ZrTi2Mn9 in C2/m | r2SCAN meta-GGA | states at the Fermi level: 0.62 per eV per atom
cubic Ti5Mn24 in I-43m, No. 217 | r2SCAN meta-GGA | states at the Fermi level: 0.68 per eV per atom
tetragonal HfIn in P4/mmm, No. 123 | r2SCAN meta-GGA | states at the Fermi level: 0.53 per eV per atom
hexagonal Pd2CuZn6 in P6/mmm, No. 191 | r2SCAN meta-GGA | states at the Fermi level: 0.32 per eV per atom
tetragonal Pd5ZnS in P4/mmm, No. 123 | r2SCAN meta-GGA | states at the Fermi level: 0.31 per eV per atom
orthorhombic Zr3IrAl3 in Cmcm, No. 63 | r2SCAN meta-GGA | states at the Fermi level: 0.57 per eV per atom
monoclinic Ni4Rh3Ir2 in C2/m, No. 12 | r2SCAN meta-GGA | states at the Fermi level: 1.13 per eV per atom
hexagonal CaPt2Cu3 in P6/mmm, No. 191 | r2SCAN meta-GGA | states at the Fermi level: 0.34 per eV per atom
hexagonal V4InC3 in P63/mmc, No. 194 | r2SCAN meta-GGA | states at the Fermi level: 0.39 per eV per atom
monoclinic Cu2AgAu6 in C2/m, No. 12 | r2SCAN meta-GGA | states at the Fermi level: 0.27 per eV per atom
tetragonal LaCo4Ge6 in I-42m, No. 121 | r2SCAN meta-GGA | states at the Fermi level: 0.44 per eV per atom
monoclinic MoOI2 in C2/m, No. 12 | r2SCAN+U+rVV10 | states at the Fermi level: 0.12 per eV per atom
monoclinic Ba3Pd3Ga in C2/m, No. 12 | r2SCAN meta-GGA | states at the Fermi level: 0.42 per eV per atom
Pd3PtAl4 in R3 | r2SCAN meta-GGA | states at the Fermi level: 0.23 per eV per atom
orthorhombic Ti3AlN in Cmcm, No. 63 | r2SCAN meta-GGA | states at the Fermi level: 0.55 per eV per atom
orthorhombic SrCaAg3 in Cmcm, No. 63 | r2SCAN meta-GGA | states at the Fermi level: 0.47 per eV per atom
cubic SrNi4Bi12 in Im-3, No. 204 | r2SCAN+rVV10 | states at the Fermi level: 0.52 per eV per atom
hexagonal Nb2Co3Ge in P63/mmc, No. 194 | r2SCAN meta-GGA | states at the Fermi level: 0.63 per eV per atom
tetragonal Hf4TiZn in P4/mmm, No. 123 | r2SCAN meta-GGA | states at the Fermi level: 0.84 per eV per atom
monoclinic Cs3Rb2US6 in C2/m, No. 12 | r2SCAN+rVV10 | states at the Fermi level: 0.81 per eV per atom
Ca2MgIr2Al in Ibam | r2SCAN meta-GGA | states at the Fermi level: 0.25 per eV per atom
monoclinic Zr4AsTe5 in C2/m, No. 12 | r2SCAN+rVV10 | states at the Fermi level: 0.37 per eV per atom
tetragonal Cr2PdPt9 in P4/mmm, No. 123 | r2SCAN meta-GGA | states at the Fermi level: 1.30 per eV per atom
tetragonal Ti5CuZn2 in I4/mmm, No. 139 | r2SCAN meta-GGA | states at the Fermi level: 0.62 per eV per atom
rhombohedral Ca3Mg2Ag7 in R-3m, No. 166 | r2SCAN meta-GGA | states at the Fermi level: 0.50 per eV per atom
Ca2PdCu4Ga3 in P-4m2 | r2SCAN meta-GGA | states at the Fermi level: 0.42 per eV per atom
Ca2Ni3PdSb4 in P-4m2 | r2SCAN meta-GGA | states at the Fermi level: 0.51 per eV per atom
Y3CrGa3Ge2 in P-62m | r2SCAN meta-GGA | states at the Fermi level: 0.21 per eV per atom
CoNiSb4 in P2/m | r2SCAN meta-GGA | states at the Fermi level: 0.26 per eV per atom
orthorhombic Mg3RhSn2 in Immm, No. 71 | r2SCAN meta-GGA | states at the Fermi level: 0.38 per eV per atom
orthorhombic Sc6Ni5Pd in Cmmm, No. 65 | r2SCAN meta-GGA | states at the Fermi level: 0.64 per eV per atom
Cu7Al in Fm-3m | r2SCAN meta-GGA | states at the Fermi level: 0.25 per eV per atom